DFT results

Compound & Space group & System & Theory & Remark & Result \\
\hline
Al1 Br1 S1 & C2/m, no. 12 & at the lattice parameters of AlSCl & DFT-LDA & - & computed Eg 2.96 eV \\
intermetallic HfGa7 & Fm-3m, no. 225 & - & HSE06 hybrid DFT & without LO-TO splitting & ω_max(Γ) 194 1/cm \\
Rb2ICl & Amm2 & - & HSE06 hybrid DFT & - & largest normal-mode wavenumber at the simulation cell's Brillouin-zone center 108.3 1/cm; ΔE_mix vs. P63/mmc RbI and P63/mmc RbCl 22.72 meV/atom \\
Sc2CrN3 & I4/mmm & on the lattice of Sc2TiN3 & HSE06 hybrid DFT & - & largest on-site spin moment 2.659 Bohr magnetons \\